Computed values

PBEsol gives MgRhSi2 [P21/m, monoclinic] (remark: without LO-TO splitting) an ω_max(Γ) of 440 cm-1.